Simulation summary

4H-ZnS in P63mc, Cu substituting for Zn (site 2 of 2), under +1.6% of biaxial strain in the (0001) plane, 1 in 16 by DFT (PBEsol) → lattice constant a 3.847 Å, lattice constant c 12.24 Å, mean distance from the doped site to its 4 nearest neighbours 2.292 Å, change in volume per atom -0.307 %
ordered Hf0.25Zr0.25Ti0.5N in C2/m, neutral zirconium vacancy, cell size N_atoms = 32 by DFT (r2SCAN) → mean outward shift of the defect site's first shell of neighbours 0.051 Å, largest shift of a host atom 0.143 Å
ordered CoAs0.5Sb0.5 in Cm by SevenNet-0 (machine-learned potential) → shear modulus (Hill average) 39.64 GPa, Young's modulus (Hill average) 108.3 GPa
hexagonal Rb3Sb in P63/mmc, (0001) surface, 22.3 Å film by r2SCAN+D4 → electron affinity 1.55 eV [expt.: Rb3Sb (cubic): electron affinity 1.2 eV (p-type photocathode)]